DFT results

Cu2HgI4 [P-42m], neutral H interstitial, 28-atom cell by BLYP -> computed energy of the lowest unoccupied state relative to the highest occupied state 0.177 eV
Ti3Pd5 [P4/mmm], As dopant on a Ti site (As(Ti)) (next to 10 Pd and 4 Ti), dopant: As, 16.7% by AM05 -> near-Fermi-level density of states (DOS, window half-width ≈ 0.4 eV) 0.775 states/eV per atom
(100) Ru2CoAl3 surface [P4/nmm], film thickness 4.1 Å by r2SCAN (remark: doubtful: it includes the strain energy of another functional's geometry) -> γ_surf 2.45 J/m^2
Sc3UCo6Ge2 [P3m1], Si dopant on a Ge site (Si(Ge)) (site 1 of 2), dopant: Si, 16.7% by PBEsol -> near-Fermi-level density of states (DOS, window half-width ≈ 0.4 eV) 1.110 states/eV per atom
(101) BaCaGa surface [P4/nmm], film thickness 12.9 Å by vdW-DF3-opt2 -> near-Fermi-level density of states (DOS, window half-width ≈ 0.2 eV) 1.623 states/eV per atom
TiIrSi [Pnma], W dopant on a Ti site (W(Ti)), on 1 of 8 sublattice sites by r2SCAN -> cell parameter a 6.257 Å, length of lattice vector b 3.835 Å, c-axis lattice parameter 7.200 Å, average bond length at the dopant site (11 nearest neighbors) 2.810 Å, change in cell volume per atom -0.407 %
WP2 [C2/m], Sn substituting for P (8-fold site), 1 in 24 by PET-MAD-S 1.6 (machine-learned potential) -> substitutional energy 1.47 eV
ZnCd2HgTe4 [P-42m] by r2SCAN -> D_calc 6.197 g/cc, avg. NN distance rNN 2.732 Å, cell parameter a 6.448 Å, c-axis lattice parameter 6.453 Å, average nearest-neighbor distance around Hg (CN = 4) 2.843 Å, average nearest-neighbor distance around Cd (CN = 4) 2.832 Å
(111) Zr2Ir6B surface [Fm-3m], film thickness 13.9 Å by HSE06 -> computed energy band gap 0.00 eV
(11-20) ZnReF6 surface [R-3], film thickness 12.9 Å by PBEsol -> electron affinity (EA) 5.23 eV
silver difluoride (AgF2) [Pbcn], (010) slab, film thickness 10.6 Å by r2SCAN -> γ_surf 0.85 J/m^2
Ta2Nb4VN7 [P-6m2] by PBEsol -> Voigt–Reuss–Hill shear modulus 235.7 GPa, E_Hill 575.4 GPa, single-crystal elastic constant C11 621.8 GPa, single-crystal elastic constant C12 214.1 GPa, single-crystal elastic constant C13 151.2 GPa